{"compound": "SiC (carborundum)", "space_group": "#216", "system": "Cu interstitial at the (111) coherent twin boundary, rotational twin, charge state +1", "method": "r2SCAN", "net atomic charge of Cu from Bader analysis, lowest-energy site in the fault [e]": 0.32, "shortest interatomic distance from Cu at its lowest-energy position in the fault [angstrom]": 1.968, "Bader charge of Cu far from the fault [e]": 0.32, "nearest-neighbor distance of Cu far from the fault [angstrom]": 1.968}
{"compound": "gaseous InCl2(SMe)⁺", "system": "doublet, cation of: dichloro(methanethiolato)indium", "method": "ωB97X-D3(BJ)", "energy of zero-point vibrations [eV]": 1.099, "highest harmonic vibrational frequency [cm⁻¹]": 3199}